Calculated properties

| Formula | Symmetry | Functional | Result |
|---|---|---|---|
| Cs2KMgInSn3 | P212121 | r2SCAN meta-GGA | ρ 3.64 g/cm3; E_hull (compound itself excluded from the hull) 58 meV per atom; crystal binding energy relative to isolated atoms 2.30 eV/atom |
| Ti3S4F | P63/mmc | r2SCAN+rVV10 | ρ 3.36 g/cm3; E_hull (compound itself excluded from the hull) 253 meV per atom; crystal binding energy relative to isolated atoms 5.24 eV/atom; density of states at the Fermi level 0.53 per eV per atom |